Calculated properties

We ran MEAM (force field) on Pt3Cu2 [P4/m] (remark: without LO-TO splitting) and found that its highest optical phonon frequency at Γ is 187 cm^-1.
We ran DFT (LDA) on a neutral vacant gold site (Va_Au) (site 1 of 2) in AuAsS4 [P-1] (36 atoms per supercell) and found that its cell spin magnetic moment is 0.999 μB and its largest local magnetic moment (spin contribution) is 0.207 μB.
When BaPd2SnSb [P21/m] is calculated with HISS (remark: doubtful), the D(E) averaged from about 0.2 eV below to about 0.2 eV above EF is 0.354 states/eV per atom.
We ran DFT-PBEsol on KNdW2O8 [C2/m] and found that its cell length a is 10.18 angstrom, its b is 10.69 angstrom and its c lattice constant is 7.484 angstrom.
When a (001)-oriented Ni2SnSb surface [Pmmn] (13.5 Å thick film) is calculated with DFT-HSE06 (remark: doubtful: it includes the strain energy of another functional's geometry), the surface energy per unit area is 1.20 J/m^2.
We ran r2SCAN+rVV10 on a (11-20)-oriented Mg6Y2Zr surface [P6/mmm] (8.9 Å thick film) and found that its D(E) averaged from about 0.2 eV below to about 0.2 eV above EF is 1.130 states/eV per atom.
When O substituting for N (site 2 of 3) in ScHf5N5 [P-1] (1 in 15) is calculated with MS1, the D(E) averaged from about 0.4 eV below to about 0.4 eV above EF is 0.319 states/eV per atom.
We ran DFT-PBEsol on a (100)-oriented BaPt2As2 surface [I4/mmm] (6.7 Å thick film) (remark: doubtful) and found that its D(E) averaged from about 0.2 eV below to about 0.2 eV above EF is 0.504 states/eV per atom.
We ran DFT-HSE06 on a neutral Ta-on-Ga antisite (site 1 of 2) in TaRh5Ga4 [P4/mmm] (40-atom cell) and found that its D(E) averaged from about 0.4 eV below to about 0.4 eV above EF is 0.259 states/eV per atom.
We ran DFT-r2SCAN on a tellurium dopant on a selenium site (Te_Se) (site 2 of 7) in Hf2Zr2SSe7 [P3m1] (1 in every 28 substituted) (remark: doubtful: it includes the strain energy of another functional's geometry) and found that its substitution energy is 0.81 eV.
When a (010)-oriented CsBC2F8 surface [P2_1/m] (3.8 Å thick film) is calculated with DFT-PBEsol, the surface energy per unit area is 0.08 J/m^2.
We ran DFT-HSE06 on a (110)-oriented RhNiCuGa surface [F-43m] (4.1 Å thick film) and found that its D(E) averaged from about 0.2 eV below to about 0.2 eV above EF is 0.275 states/eV per atom.